compound & space group & system & method & result \\
\hline
ordered Mg0.5Zn0.5O & R-3m, No. 166 & -2.4% equibiaxial strain in (0001), other strain components zero & DFT (PBE) & average nearest-neighbor distance ⟨d_NN⟩ 2.099 Å; minimum distance from O to its nearest neighbors 2.085 Å; maximum distance from O to its first-shell neighbors 2.140 Å \\
WCrSn2Te6 & - & isolated sheet & DFT (PBEsol) & average nearest-neighbor distance ⟨d_NN⟩ 2.739 Å; thickness between the outermost atoms 3.440 Å; unit cell dimension a 6.978 Å; avg. NN distance at the Sn site (4 neighbors) 2.825 Å \\
Ta3Nb3Si4 & Amm2 & +1.6% biaxial strain in the (001) plane, other dimensions held & DFT (PBE) & average nearest-neighbor distance ⟨d_NN⟩ 2.573 Å; minimum distance from Ta to its nearest neighbors 2.624 Å; maximum distance from Ta to its first-shell neighbors 2.727 Å \\
NbMo3S8 & Pmm2 & +2.4% biaxial strain in the (010) plane, other dimensions held & r²SCAN+D3(BJ) & average nearest-neighbor distance ⟨d_NN⟩ 2.428 Å; minimum distance from S to its nearest neighbors 2.417 Å; maximum distance from S to its first-shell neighbors 2.471 Å \\
Na4NBr & P-6m2, No. 187 & using the Na4NCl cell parameters & DFT (PBE) & average nearest-neighbor distance ⟨d_NN⟩ 2.589 Å; avg. NN distance at the Br site (3 neighbors) 2.509 Å \\
ordered Zr0.5Ti0.5Se2 & I-4m2, No. 119 & +4.5% equibiaxial strain in (001), other strain components zero & DFT-LDA & average nearest-neighbor distance ⟨d_NN⟩ 2.548 Å; minimum distance from Zr to its nearest neighbors 2.609 Å; maximum distance from Zr to its first-shell neighbors 2.689 Å \\
ordered In0.5Ga0.5N & P3m1, No. 156 & +2.4% shear deformation between [0001] and [1-100] & DFT (PBEsol) & average nearest-neighbor distance ⟨d_NN⟩ 1.992 Å; minimum distance from N to its nearest neighbors 1.923 Å; maximum distance from N to its first-shell neighbors 2.171 Å \\
SnTi2ZrS8 & - & isolated sheet, in-plane strain: +2%, biaxial & DFT (PBEsol) & average nearest-neighbor distance ⟨d_NN⟩ 2.449 Å; thickness between the outermost atoms 3.161 Å; minimum distance from Ti to its nearest neighbors 2.345 Å; maximum distance from Ti to its first-shell neighbors 2.553 Å \\